Computed values

Zn2SiSe4 (space group I-42m), (211) surface / r2SCAN+rVV10 / surface energy: 0.57 J/m²
Cu2MgSnTe4 (space group I-42m), (101) surface / r2SCAN+rVV10 / surface energy: 0.53 J/m²
AgIn₂SbTe₂(001) slab (space group I4̄m2) / r2SCAN+rVV10 (remark: may be polar) / surface energy: 0.83 J/m²
Mo₅Ge₃(001) slab (space group I4/mcm) / PBEsol / surface energy: 2.05 J/m²
Sr₅V₃O₁₂Cl(101̄2) slab (space group P6₃/m) / r²SCAN / surface energy: 0.70 J/m²
BaCd(CO₃)₂(101̄7) slab (space group R3̄) / r²SCAN / surface energy: 0.52 J/m²
CaAu₂(121) slab (space group Imma) / r²SCAN / surface energy: 0.71 J/m²
InSi₃C₃N(001) slab (space group Pm) / r²SCAN (remark: may be polar) / surface energy: 2.10 J/m²
Al₁₁S₁₆(110) slab (space group P4̄m2) / r²SCAN / surface energy: 0.31 J/m²
Bi₂O₂Se(103) slab (space group I4/mmm) / r2SCAN+rVV10 / surface energy: 0.68 J/m²
HfRhSi(201) slab (space group Pnma) / r²SCAN / surface energy: 2.38 J/m²
CuCd₂GaS₄(112̄) slab (space group Cm) / r²SCAN / surface energy: 0.33 J/m²
CuMn₂O₆(101̄2) slab (space group P3̄1m) / r²SCAN / surface energy: 0.75 J/m²
Ni₃RhGa₄(111) slab (space group P4/mmm), treated as non-magnetic / PBEsol / surface energy: 1.42 J/m²
BiMg2O4 (space group Fd-3m), (111) surface / r²SCAN / surface energy: 1.17 J/m²
Sc₆Ni₂Cd(101) slab (space group Immm), treated as non-magnetic / r²SCAN / surface energy: 1.37 J/m²
NaSn₄Se₈(011̄2) slab (space group P3̄m1) / r2SCAN+rVV10 / surface energy: 0.31 J/m²
Ba₅AlI₄(121) slab (space group I4/m) / r²SCAN / surface energy: 0.35 J/m²
Hf₆Os₇Al₁₆(100) slab (space group Fm3̄m) / r²SCAN / surface energy: 2.08 J/m²
GaVO4 (space group Cmcm), (010) surface / r²SCAN / surface energy: 0.61 J/m²
CsSbAsS₄(210) slab (space group P1̄) / r2SCAN+rVV10 / surface energy: 0.30 J/m²
BaSiN₂(010) slab (space group Cmce) / r²SCAN / surface energy: 0.52 J/m²
Na₆GaGe₂(101̄1) slab (space group R3̄m) / r2SCAN+rVV10 (remark: perhaps lowered by a distortion) / surface energy: 0.40 J/m²
ordered Mg₀.₅Hg₀.₅Te(001) slab (space group P4̄m2) / r²SCAN (remark: may be polar) / surface energy: 0.97 J/m²